We ran r2SCAN+rVV10 on a Pca2_1-phase Hf0.5Zr0.5O2(001) slab between two TaN(001) contacts held at the same potential (8 cation planes thick, ordered alloy, rock-salt TaN strained to fit the film, abrupt single-domain model, polarization counted from cubic fluorite) (remark: not checked against measurements; the electrode is strained by up to 6.9%) and found that its out-of-plane polarization ratio P_mid-film/P_bulk is 92 %. When a (001)-oriented SrRuO3/P4mm-BaTiO3/SrRuO3 heterostructure with SrO-terminated electrodes under short-circuit boundary conditions (17 cation planes thick, ending in TiO2, at -1% biaxial strain, cubic perovskite SrRuO3 strained to fit the film, abrupt single-domain model) is calculated with r2SCAN+rVV10 (remark: not checked against measurements; a band edge is near the Fermi level in r2SCAN+rVV10, so carriers may spill into the film), the out-of-plane polarization ratio P_mid-film/P_bulk is 72 %. We ran r2SCAN+rVV10 on a shorted capacitor of wurtzite GaN (0001) between Mo(110) electrodes (8 cation planes thick, bcc Mo strained to fit the film, abrupt single-domain model) (remark: not checked against measurements; a band edge is near the Fermi level in r2SCAN+rVV10, so carriers may spill into the film) and found that its out-of-plane polarization ratio P_mid-film/P_bulk is 102 %. We ran r2SCAN+rVV10 on a short-circuited metal-insulator-metal stack (metal: Pt(111), insulator: wurtzite Al0.67Sc0.33N(0001)) (8 cation planes thick, ordered alloy with zigzag chains of the rarer cation, fcc Pt strained to fit the film, abrupt single-domain model, with 1/3 N removed for each outermost cation at its top interface, polarized away from the top interface) (remark: not checked against measurements) and found that its out-of-plane polarization ratio P_mid-film/P_bulk is 103 %.